At the r²SCAN level, Pd₇InBi₂As₂ (#12) shows an average atomic basin volume of palladium from Bader analysis of 18.1 Å^3, an average atomic basin volume of indium from Bader analysis of 15.0 Å^3, an average atomic basin volume of bismuth from Bader analysis of 25.5 Å^3 and an average atomic basin volume of arsenic from Bader analysis of 19.2 Å^3.
According to r²SCAN, Rb₂K₂RuO₄ (#12) has an average atomic basin volume of rubidium from Bader analysis of 25.9 Å^3, an average atomic basin volume of potassium from Bader analysis of 19.6 Å^3, an average atomic basin volume of ruthenium from Bader analysis of 17.4 Å^3 and an average atomic basin volume of oxygen from Bader analysis of 17.1 Å^3.